WC gives HfZrPd12In2 (space group I4/mmm) a theoretical bandgap of 0.00 eV.